Formula & Symmetry & Case & Method & Remark & Result \\
\hline
platinum silicide & - & thin (010)-oriented layer, thickness ~7 Å, Co replacing the outermost Pt atoms & GGA-PBE & - & net magnetic moment μ 0.05 Bohr magnetons per atom \\
orthorhombic C1 N3 Nb6 Si2 & Amm2 & - & GGA-PBE & doubtful: the cell and its end members may not have kept one structure & excess enthalpy over a mechanical mixture of Amm2 Nb2CN and Amm2 Nb2SiN 161.4 meV/atom \\
monoclinic dicesium trisulfide & Cc & P-on-S substitution (PS) (4-fold site), 1 in every 18 substituted & PBE+D3 & doubtful: it includes the strain energy of another functional's geometry & substitutional energy 0.18 eV \\
zinc blende ZnO (110) surface & - & film thickness 6.4 Å & LDA & - & surface formation energy 1.22 J/m2 \\
orthorhombic B2 Fe3 Ni1 & Fmm2 & - & revPBE & doubtful: it includes the strain energy of another functional's geometry & formation energy -0.23 eV atom⁻¹ \\
monoclinic S2 Se2 Sn1 Ti1 & Pm & - & PBE+D3(BJ) & - & average volume per atom 21.9 Å³ per atom \\
tetragonal Ca1 Co2 Ge2 (101) surface & I4/mmm & film thickness 11.1 Å & optB86b-vdW & doubtful: it includes the strain energy of another functional's geometry & surface formation energy 1.74 J/m2 \\
orthorhombic silver sulphide (010) surface & Cmcm & film thickness 6.9 Å & GGA-PBE & doubtful: it includes the strain energy of another functional's geometry & surface formation energy 0.09 J/m2 \\
orthorhombic Li1 N3 Na2 O6 (010) surface & Imm2 & film thickness 5.1 Å & PBE+D4 & doubtful: it includes the strain energy of another functional's geometry & surface formation energy 0.28 J/m2 \\
Pb2SSe & P4/mmm & (110) surface, 9.0 Å film & PET-MAD-S 1.6 (machine-learned potential) & - & surface formation energy 0.31 J/m2 \\
rhombohedral C1 N1 Zr2 (10-10) surface & R-3m & film thickness 3.8 Å & GGA-PBEsol & - & calculated electronic band gap 0.00 eV \\
gaspéite (nickel carbonate) & - & Cr-on-Ni substitution (CrNi), 1 in every 8 substituted & HSEsol & - & calculated width of the largest electronic gap close to EF 1.748 eV; calculated electronic gap between occupied and empty levels 1.602 eV; total spin magnetic moment of the cell 2 μB; maximum spin magnetic moment on a single atom 3.628 μB \\